Computed values

With PBE, we obtain for Cu3In2AlO6 (C2/m) (12 GPa) (remark: doubtful) a hole conductivity effective mass (directional harmonic mean) of 2.426 m_0.
With r2SCAN, we obtain for ScInN2 (P3m1) (remark: doubtful) a hole conductivity effective mass (directional harmonic mean) of 0.571 m_0.
Calculations on Ge5SiN8 (I-4) (+2.4% biaxial strain in the (001) plane) with r²SCAN+D3(BJ) (remark: doubtful) yield a hole conductivity effective mass (directional harmonic mean) of 1.504 m_0.
Calculations on ordered WSe1.25Te0.75 (Cm) with PBE+D3(BJ) yield a hole conductivity effective mass (directional harmonic mean) of 1.025 m_0.
With PBE, we obtain for GeSi2N4 (Pm) (-2.25% biaxial strain in the (010) plane, other dimensions held) a hole conductivity effective mass (directional harmonic mean) of 1.134 m_0 and an average in-plane stress (tensile positive) of -12.63 GPa.
With revPBE, we obtain for LaBiAl2O6 (P-3m1) a hole conductivity effective mass (directional harmonic mean) of 1.905 m_0.
Calculations on Pb3S2Se (I4/mmm) (+0.8% biaxial strain in the (001) plane) with PBE yield a hole conductivity effective mass (directional harmonic mean) of 0.154 m_0, an elastic strain energy of 1.299 meV per atom and an average in-plane stress (tensile positive) of 0.980 GPa.
With WC, we obtain for Cs2PbCdCl6 (P4/mmm) ((001) biaxial strain, ε = +0.5%) a hole conductivity effective mass (directional harmonic mean) of 0.248 m_0.
With WC, we obtain for cubic perovskite lanthanum aluminate (-3% uniaxial strain parallel to [110]) (remark: doubtful) a hole conductivity effective mass (directional harmonic mean) of 0.905 m_0.
Calculations on ordered ZnS0.5Te0.5 (P3m1) (sheared by +2.25% between the [1-100] and [11-20] axes) with LDA yield a hole conductivity effective mass (directional harmonic mean) of 0.220 m_0, an elastic strain energy of 0.940 meV per atom and a τ_shear of 0.574 GPa.
Calculations on Rb2FCl (P4/mmm) with PBE+D3(BJ) (remark: doubtful) yield a hole conductivity effective mass (directional harmonic mean) of 4.545 m_0.
With PBE, we obtain for LaNbO4 (I41/a) (remark: doubtful) a hole conductivity effective mass (directional harmonic mean) of 2.224 m_0.
With r2SCAN, we obtain for SnSi3O8 (P3m1) a hole conductivity effective mass (directional harmonic mean) of 2.165 m_0.
With GLLB-SC, we obtain for Sn3SiO8 (Cmmm) (+1% uniaxial strain along [001]) a hole conductivity effective mass (directional harmonic mean) of 1.842 m_0.
With PBE+D4, we obtain for Ga4TeSe2S (P3m1) (P3m1 order with 12% unlike pairs) a hole conductivity effective mass (directional harmonic mean) of 0.290 m_0.
Calculations on ordered MnHf0.5Ti0.5O3 (R3) with PBEsol (remark: doubtful) yield a hole conductivity effective mass (directional harmonic mean) of 3.863 m_0.